DFT results

According to LAK, the (100) orthorhombic Ag2GeS3 surface [Cmc21, orthorhombic] (t_film = 17.5 Å) has an electron affinity of 4.3 eV.

At the PBE level, the (100) tetragonal KH2N surface [P42/ncm, tetragonal] (t_film = 12.4 Å) shows an electron affinity of 1.4 eV.

At the PW91 level, a (110) film of Cs2PtBr6 (about 8 Å thick (on the ordered crystal's own axes)) shows an electron affinity of 4.7 eV.

According to HSE06, the (100) tetragonal BaCdPF surface [P4/nmm, tetragonal] (t_film = 10.9 Å) has an electron affinity of 2.4 eV.

At the PBE level, the (010) monoclinic Ga2AlAs2Sb surface [Cm, monoclinic] (t_film = 8.4 Å) shows an electron affinity of 4.0 eV.

According to PBEsol, the (11-20) rhombohedral Al2PAs surface [R3m, rhombohedral] (t_film = 7.9 Å) has an electron affinity of 4.4 eV.

At the PBE+D3(BJ) level, the (001) rutile GeO2 surface (t_film = 10.2 Å) shows an electron affinity of 6.5 eV.

At the r2SCAN level, the (11-20) surface of YNaOS [P3m1] (8.5 Å film) shows an electron affinity of 1.7 eV.

At the HSE06@PBE level, an isolated sheet of tetragonal PbSnO2 [P4mm, tetragonal] (2 layers thick) (remark: doubtful) shows an electron affinity of 1.6 eV.

At the RPBE level, an isolated sheet of ZrTiSn2S8 shows an electron affinity of 6.2 eV.

According to r2SCAN, the (11-20) trigonal InAl3N4 surface [P3m1, trigonal] (t_film = 8.0 Å) has an electron affinity of 3.7 eV.

At the PBE level, the (10-10) surface of cinnabar-type HgSe [P3121] (6.1 Å film) shows an electron affinity of 4.4 eV.

According to PBEsol, a neutral tellurium vacancy (next to 2 Bi and 1 Sb) in a sheet of BiSbSeTe2 (calculated in a cell of 20 atoms) (remark: doubtful) has an electron affinity of 4.3 eV.

At the PBE+rVV10L level, the (001) monoclinic HfSnO4 surface [P2/c, monoclinic] (t_film = 10.6 Å) shows an electron affinity of 3.8 eV.

At the PBE level, the (10-11) surface of corundum-type In2O3 [R-3c] (9.2 Å film) shows an electron affinity of 5.7 eV. As measured, In2O3 (Ia-3) has an electron affinity of 4.5 eV.

At the PBE level, the (11-20) trigonal Cd2SSe surface [P3m1, trigonal] (t_film = 6.4 Å) shows an electron affinity of 4.1 eV.

According to r2SCAN, the (11-20) surface of Hg3S2Te [P3m1] (4.4 Å film) has an electron affinity of 4.0 eV.

At the revPBE level, the (11-20) surface of CdMnTe2 [P-3m1] (4.1 Å film) shows an electron affinity of 4.4 eV.

At the HSE06 level, the (110) surface of zinc-blende GaSb [F-43m] (4.4 Å film) shows an electron affinity of 3.7 eV. Experimentally, it has an electron affinity of 4.06 eV (single crystal, (110) face, photoelectric threshold minus gap).

According to PBE, a film, in (100) orientation, of Mg3ZnO4 (roughly 8 angstroms thick) has an electron affinity of 2.5 eV.

At the HSE06@PBE level, the (11-20) trigonal ZnSiN2 surface [P3m1, trigonal] (t_film = 7.6 Å) shows an electron affinity of 3.7 eV.

According to LDA, an isolated sheet of In2GaSe2S has an electron affinity of 4.3 eV.

According to LDA, an isolated sheet of trigonal ZrSSe [P3m1, trigonal] (3 layers thick) (remark: doubtful) has an electron affinity of 5.4 eV.

According to PBE0@PBE, the (100) tetragonal Tl2CdSnTe4 surface [I-42m, tetragonal] (t_film = 4.3 Å) has an electron affinity of 4.0 eV.

According to PBEsol, the (11-20) lonsdaleite Ge surface (film thickness: 8.0 Å, termination: H) has an electron affinity of 3.3 eV.

At the HSE06@PBE level, the (11-20) surface of KBiS2 [R-3m] (4.2 Å film) shows an electron affinity of 2.0 eV.

At the PBEsol level, a neutral tellurium vacancy (site 1 of 6) in a sheet of Bi3SbTe6 (calculated in a cell of 20 atoms) shows an electron affinity of 4.4 eV.

At the PBE level, the (11-20) rhombohedral MgCdTe2 surface [R3m, rhombohedral] (t_film = 9.3 Å) shows an electron affinity of 3.7 eV.

According to revPBE+D3(BJ), the (11-20) surface of InAlN2 [P3m1] (5.0 Å film) has an electron affinity of 4.3 eV.

According to PBEsol, an isolated sheet of Sn3S2Te2Se2 (remark: doubtful) has an electron affinity of 5.3 eV.

According to HSE06@PBE, a sheet of Bi4Sb2Te9 has an electron affinity of 4.1 eV.

At the r²SCAN+D4 level, the (111) surface of SrH2 [Fm-3m] (16.9 Å film) shows an electron affinity of 2.6 eV.